MnSb (space group P63/mmc), (11-20) surface, 4.0 Å film by DFT-PBE → total magnetic moment per atom 1.54 Bohr magnetons per atom
SnVS₃Se (space group #8), nanosheet, layer count 2 by PBE+D3(BJ) → total magnetic moment per atom 0.13 Bohr magnetons per atom
(110) FeMnV₂ surface (space group #123), slab thickness = 6.0 Å by DFT-PBEsol → total magnetic moment per atom 0.18 Bohr magnetons per atom
(101̄0) CoRh surface (space group #166), slab thickness = 5.3 Å by DFT-PBE → total magnetic moment per atom 1.38 Bohr magnetons per atom
RuCoGeSi (space group P21), (100) surface, 13.9 Å film by DFT-r2SCAN → total magnetic moment per atom 0.21 Bohr magnetons per atom
(010) NiCo₂Fe₃ surface (space group #65), slab thickness = 5.8 Å by DFT-PBE → total magnetic moment per atom 2.11 Bohr magnetons per atom
(110) AlCo₃Fe₂ surface (space group #123), slab thickness = 8.1 Å by DFT-PBE → total magnetic moment per atom 1.59 Bohr magnetons per atom
(111) FeCo₃ surface (space group #221), slab thickness = 4.0 Å by LDA (VWN) → total magnetic moment per atom 1.88 Bohr magnetons per atom
Au₄Cr (space group #87) by PW91 → total magnetic moment per atom 0.76 Bohr magnetons per atom
(100) NbVO₄ surface (space group #44), slab thickness = 7.9 Å by RPBE → total magnetic moment per atom 0.33 Bohr magnetons per atom
MnP (manganese monophosphide), (001)-oriented film, about 9 Å thick, with boron in place of the outermost phosphorus by DFT-PBE → total magnetic moment per atom 0.73 Bohr magnetons per atom
(112̄0) CdMnPI surface (space group #156), slab thickness = 3.9 Å by DFT-PBE → total magnetic moment per atom 1.25 Bohr magnetons per atom
CrSBr (chromium sulfur bromide), nanosheet by HSE03 → total magnetic moment per atom 1.00 Bohr magnetons per atom
MnSn₂ (manganese distannide) (space group #140), (101) surface, slab thickness = 6.2 Å by DFT (LDA) → total magnetic moment per atom 0.73 Bohr magnetons per atom
AlCu, (100) film, about 11 Å thick, with Ti for the outermost Al by DFT-r2SCAN → total magnetic moment per atom 0.33 Bohr magnetons per atom
CrTiSb₂, (101̄0)-oriented film, about 14 Å thick, with phosphorus in place of the outermost antimony by DFT-r2SCAN (remark: doubtful) → total magnetic moment per atom 0.63 Bohr magnetons per atom